DFT results

Q: What does r2SCAN meta-GGA give for GaAl2P2N in Imm2?
A: The calculated electronic band gap is 1.2 eV.

Q: What does HSE06 hybrid DFT give for RbHgAlF6 in P312?
A: The calculated electronic band gap is 5.3 eV.

Task: estimate the HSE06 hybrid DFT result for BaC<sub>2</sub>CaO<sub>6</sub> in P2<sub>1</sub>/m.
Answer: calculated electronic band gap 6.7 eV

Q: What does r2SCAN+rVV10 give for O<sub>6</sub>PbSnSr<sub>2</sub> in P2<sub>1</sub>/c (at 4 GPa)?
A: The calculated electronic band gap is 1.8 eV.